PBEsol+D3 predicts that C3H5NTe2 [P-1] has a computed direct band gap of 2.059 eV. PET-OMat-S (machine-learned potential) gives rhombohedral Sn2Cd3S2Te3 [R3m] a formation enthalpy of -0.33 eV per atom. AM05 gives T′-type La-326 (ε_biax = +2.4% in the (001) plane) a DOS within ~0.4 eV of E_F of 0.761 states/eV per atom. PET-OMat-S (machine-learned potential) gives tetragonal AlGaFe [I4mm] a VRH shear modulus G of 72.30 GPa, an E_VRH of 182.5 GPa, an elastic stiffness constant C11 of 168.9 GPa, an elastic stiffness constant C12 of 102.9 GPa, an elastic stiffness constant C13 of 103.1 GPa and an elastic stiffness constant C33 of 197.0 GPa. DFT (LDA) predicts that orthorhombic NiPt2Co3Fe2 [Pmm2] has a computed band-gap energy of 0.00 eV. HSE06+D3(BJ) predicts that triclinic C16H22N2O4S [P1] (pressure: 4 GPa) has an electron effective mass m* of 0.72 mₑ. mBEEF gives tetragonal AlTaCo2 [P4/mmm] a DOS within ~0.2 eV of E_F of 0.611 states/eV per atom and an average band velocity magnitude at E_F of 4.456 10⁵ m/s. DFT (PBEsol) predicts that monoclinic Nb7Ta2 [C2/m] (remark: without LO-TO splitting) has a maximum zone-center phonon frequency (no LO-TO splitting) of 201 1/cm. WC predicts that tetragonal NiPt2Y [P4/mmm] has a net magnetization of 0.10 μ_B/atom. DFT (PBEsol) predicts that triclinic Ag4SiGeS6 [P1] (uniaxially strained by -2% along [100]) has an electron effective mass m* of 0.16 mₑ. DFT (r2SCAN) predicts that tetragonal Ga2AuPd [P4/mmm] (remark: doubtful: the k-mesh, or the interpolation on it, may be too coarse) has a unit-cell parameter a of 3.158 angstrom and a c-axis lattice parameter of 6.290 angstrom. r2SCAN+D3(BJ) predicts that CuScTe2 [P-4m2] has a cell volume per atom of 29.1 Å³/atom. MGGAC gives orthorhombic Tl3Ti2 [Fdd2] (under +3.6% shear between [001] and [010]) a DOS within ~0.2 eV of E_F of 0.648 states/eV per atom. r2SCAN+SOC predicts that hexagonal Sb3S4 [P63/m] (remark: doubtful: it includes the strain energy of another functional's geometry) has a formation enthalpy of -0.06 eV per atom. DFT (r2SCAN) predicts that cubic HgKCl3 [Pm-3m] has a DOS within ~0.2 eV of E_F of 0.066 states/eV per atom, a VRH shear modulus G of 10.79 GPa, an E_VRH of 29.27 GPa, an elastic stiffness constant C11 of 56.30 GPa, an elastic stiffness constant C12 of 23.01 GPa and an elastic stiffness constant C44 of 8.01 GPa. hybrid DFT (HSE06) gives hexagonal CoPt2RuGe2 [P-6m2] a DOS within ~0.2 eV of E_F of 0.609 states/eV per atom.